Simulation summary

vacancy-compensated Lu-doped Pca2₁ HfO2, Lu on 6.25% of cation sites and vacancies on 1.56% of O sites, (111) layer biaxially strained by +2%, one Hf30Lu2O63 quasirandom cell, no configurational averaging by r2SCAN+rVV10 => density ρ 10.203 g cm⁻³, effective polar phonon wavenumber 280 cm⁻¹
CHF3 on the bare (110) surface of rutile SnO2, molecular adsorbate, areal density 0.78 nm⁻² by HSE06-D3//r2SCAN+rVV10 (remark: not checked against measurements; depends on the slab's thickness) => adsorption energy, defined as E(adsorbate/surface) − E(surface) − E(free adsorbate) -0.61 eV
monolayer of MoS2, one impact of a neutral 50 eV Ar atom, incident at 55° from the normal, on a line that passes 1.18 Å from S at the top and 1.53 Å from S at the top, slab at 0 K, depths below the host's highest atom, negative above it by r2SCAN molecular dynamics (remark: one trajectory, not a mean) => ΔE_pot at 26.5 fs 10.85 eV, ΔE_pot at 27.5 fs 11.15 eV, ΔE_pot at 41.7 fs 16.23 eV, ΔE_pot at 58.2 fs 10.66 eV, ΔE_pot at 80 fs 10.51 eV, ΔE_pot at 96 fs 12.54 eV
freestanding (-111)-oriented monoclinic ZrO2 (P21/c) thin film with a thickness of 6 cation layers, unpassivated, 1 Hf on Zr sites per 44 Å² surface cell, dopants in the top cation layer by r2SCAN+rVV10 (remark: this method missed its lab check) => segregation energy from the film's middle (negative if favorable) 0.074 eV per Hf
hydroxylated α-Al2O3(0001), with 15.3 bridging OH per nm², band of the bend of OH bonded to two Al and Hf (the lower in wavenumber of 2 such; 2 modes per cell) at the reacting site after the step O-H* + HfBr4 → O-HfBr3* + HBr, 1.4 nm² cell by rev-vdW-DF2 (remark: such values missed their lab check in r2SCAN+rVV10; the product may have lower forms) => intensity-weighted band center in the harmonic approximation 840 cm⁻¹
reaction 2 MoOCl4(g) + 9/2 H2(g) + NH3(g) → Mo2N(s) + 8 HCl(g) + 2 H2O(g) by optB88-vdW//rev-vdW-DF2 (remark: this method missed its lab check, putting depositions too far uphill) => electronic energy of reaction 1.95 eV, Gibbs free energy of reaction at 200 °C and 1 bar partial pressure of each gas 0.17 eV, Gibbs free energy of reaction at 300 °C and 1 bar partial pressure of each gas -0.21 eV, Gibbs free energy of reaction at 400 °C and 1 bar partial pressure of each gas -0.58 eV
anatase TiO2 [I41/amd, tetragonal], complex formed by a nitrogen dopant on an oxygen site and a nitrogen dopant on an oxygen site, charge +2, Ci but nearly C2h symmetry, atom: the other of the defect's two N, with 1 N and 3 Ti as neighbours by r2SCAN => Einstein frequency along the stiffest axis (all other atoms fixed) 1112 cm⁻¹, single-atom vibrational frequency along the axis of intermediate stiffness with all other atoms frozen 649 cm⁻¹, ν̃_E (softest axis, all other atoms fixed) 300 cm⁻¹
amorphous form of Ga2O3, O atom (neighbours Ga at 1.80 Å (which has 4 O), Ga at 1.83 Å (4 O), Ga at 1.92 Å (5 O)), quenched structure 5, no defects by LAK ΔSCF on r2SCAN geometries (remark: not checked against measurements; a learned potential made the glass) => O 1s BE shift vs. mean O BE of the defect-free film 0.47 eV
CH2NH adsorbed on Al-terminated Ni2Al3(10-11) by detailed balance with unit sticking on r2SCAN+rVV10//rev-vdW-DF2 (remark: the same calculation in rev-vdW-DF2 missed its lab check on binding energies) => log10(kd/s⁻¹) for desorption at 200 °C -11.3, log10(kd/s⁻¹) for desorption at 300 °C -6.3, log10(kd/s⁻¹) for desorption at 400 °C -2.7
bare W(110) slab, Zn atom (bonded to 2 C, and to 4 W of the surface) of intact adsorbed ZnEt2, adsorption density 0.88 nm⁻² by PBEsol ΔSCF on r2SCAN+rVV10 geometries (remark: its lab check passed, but had no case like this; its calibration, in a metal, may not carry over; at best metastable, as a reacted form is lower) => binding energy of the Zn 2p3/2 photoemission line (zero at the Fermi level, calibrated using one measured line) 1021.17 eV
amorphous Ga-Zn-O with Ga:Zn = 5:1, Ga atom (bonded to 4 O; 2.33 Å from the defect) at interstitial H (charge -1; as a hydroxyl; nearest metals Ga at 2.3 Å, Ga at 2.4 Å, Ga at 2.4 Å, Zn at 2.7 Å and Ga at 3.1 Å) by HSE06 on r2SCAN geometries (remark: such values missed their lab check; a learned potential made the glass; metals trap two of the electrons; includes a lasting rearrangement of the glass; the sign means little, as η is near 1) => ⁷¹Ga quadrupole coupling constant (C_Q) -38.8 MHz
non-crystalline HfO2 carrying 6.7 fluorine atoms per nm² of surface, intact adsorbed HBr, adsorption density 0.84 nm⁻² by r2SCAN on r2SCAN+rVV10 geometries (remark: one small patch, and a learned potential made the glass; the surface is metastable, as it has a lower form; at best metastable, as a reacted form is lower; a bond of the surface opens) => ΔE_vac relative to the adsorbate-free surface 0.17 eV
W at the fcc Cu Σ7 (321)[-111] symmetric tilt GB, solute coverage of one atom per 0.96 nm² by RPBE (remark: only its sign in r2SCAN was checked against measurements) => Rice-Wang change in cleavage work per impurity atom (negative when embrittling), impurity at its minimum-energy site on either cleaved surface -0.08 eV
gaseous Ta(SH), name: (sulfanyl)tantalum by binary-encounter-Bethe (BEB) theory on G0W0 levels//ωB97X-D3(BJ) (remark: not checked against measurements; a ground state's spin is unsure) => peak total electron-impact ionisation cross-section 11.8 Å², peak position of the electron-impact ionization cross section 52 eV
reaction SiH3N(CH3)2* → SiH2N(CH3)2* + H* on Si-terminated tetragonal MoSi2(112) precovered with 3.6 (Cp) per nm², lateral cell area: 1.65 nm² by r2SCAN+rVV10//rev-vdW-DF2 (remark: the same calculation in rev-vdW-DF2 missed its lab check on clean surfaces' barriers; the layer rearranges into a higher form than its reference, and a lower one may exist; the search may have missed a lower arrangement of the layer; it binds differently on the clean surface; the clean surface's cell may differ in width) => transition-state energy relative to that on the clean surface, both referenced to the gas phase 1.56 eV
regular Ge-Si bond near the interface of SiO2 on Ge(001), 0.2 Å into the amorphous SiO2 from interface 2, at a site bonded to 2 Ge + 1 O + 1 Si, Fermi level at the VBM of Ge by r2SCAN (remark: one site in one model; includes a wider rearrangement of the stack; the defect moves or rebonds away from this site; not converged with the cell's size; not checked against measurements) => formation energy referenced to the neutral as-built site, charge state +2 0.57 eV
amorphous GeO2 network, reaction Ge-O + CH3OH → Ge-OCH3 + H-O of one molecule with one Ge-O bond, attack on Ge bonded to 4 O, cleaving one typical 1.76 Å bond to O that bridges 2 Ge at 116° by rev-vdW-DF2 on r2SCAN+rVV10 geometries (remark: the same calculation in r2SCAN+rVV10 missed its lab check on reaction energies; a learned potential made the glass) => reaction energy relative to the gas-phase molecule and the pristine glass (negative = exothermic) 0.39 eV
the reaction SiICH2CHCH2* → CH2CHCH2* + SiI* on Co/Si-terminated CoSi2(110) by harmonic transition-state theory on optB88-vdW//rev-vdW-DF2 (remark: the same calculation in rev-vdW-DF2 missed its lab check on barriers) => log10 of the reverse rate constant in s⁻¹ at 300 °C, per site at unit coverages 5.1
bare iridium (111) substrate, band of the rock of CH3 bonded to N (the highest in wavenumber of 3 such; one mode per cell) at the reacting site after the step SiMe3* → SiMe2* + Me* (earlier: SiMe3(NMe2) dissociates at its bond to NMe2), A_cell = 1.0 nm² by r2SCAN+rVV10 (remark: not checked against measurements; the product may have lower forms) => IR band intensity per simulation cell (electric field along the surface normal) 0.7 km/mol
bare, unpassivated NiSi(010) (space group No. 62, Pnma setting, b shortest), C atom (in CH3; bonded to 3 H, and to Si of the surface) of reacted Pt(MeCp)Me3 (split into C2H6Pt (on Ni and Si), C6H7 (on Ni and Si) and CH3 (on Si)), adsorption density 0.89 nm⁻² by RPBE ΔSCF on r2SCAN+rVV10 geometries (remark: its lab check passed, but had no case like this; the thin slab distorts; the surface is metastable, as it has a lower form; other products may be lower) => binding energy of the C 1s photoemission line (zero at the Fermi level, calibrated using one measured line) 283.63 eV
H-terminated Ge(111) (one H per surface Ge atom), etch step (*Ge)GeCl3 + HCl(g) → *GeH + GeCl4(g) (HCl breaking the last Ge-Ge back bond), 1.25 nm² slab model by HSE06-D3(BJ)//r2SCAN+rVV10 (remark: its k-points omit Γ, so the gap may be too wide) => calculated electronic gap of the starting thin slab model, counting surface states 1.82 eV, highest occupied level of the slab relative to the vacuum level before reaction -5.52 eV, slab LUMO energy vs. vacuum before the reaction step -3.70 eV, calculated energy gap Eg of the thin slab with its surface states at the transition state 1.22 eV, calculated electronic gap of the thin product slab (surface states included, no gas-phase products present) 1.82 eV, slab HOMO energy vs. vacuum after reaction, with any gas-phase product removed -4.87 eV
silicon adatom on a single layer of MoSi2N4 in vacuum, with no substrate by dielectric-dependent range-separated hybrid r2SCAN => charge state with the lowest formation energy at midgap EF 0.00 e, q_max (stable charge states) 1 e, most negative stable charge state -1 e
amorphous mixed oxide of indium, gallium and zinc in the atomic proportions 4:1:1, O atom (bonded to 2 In and 1 Ga; 3.16 Å from the defect) at an O vacancy (charge 0; the missing O was bonded to 2 In, 1 Ga and 1 Zn; nearest metals Zn at 1.7 Å, Ga at 1.7 Å, In at 2.4 Å, In at 2.4 Å and Ga at 3.3 Å) by r2SCAN (remark: such values missed their lab check; a learned potential made the glass) => nuclear quadrupole coupling constant C_Q of ¹⁷O 5.24 MHz, EFG tensor asymmetry 0.09
amorphous In-Zn-O with In:Zn = 1:2, H atom (of a hydroxyl; nearest O at 0.970 and 2.08 Å; its O has In at 2.17 Å (which has 6 O), In at 2.18 Å (6 O), Zn at 2.19 Å (4 O)) at an O vacancy holding two H (charge +2; as one H on metal and a hydroxyl; the missing O was bonded to 1 In and 3 Zn; nearest metals Zn at 1.7 Å, In at 1.9 Å, Zn at 2.2 Å, Zn at 2.7 Å and In at 3.3 Å) by LAK on r2SCAN geometries (remark: such values missed their lab check, which had only other elements; a learned potential made the glass) => nuclear quadrupole coupling constant C_Q of ²H 0.287 MHz, EFG tensor asymmetry 0.04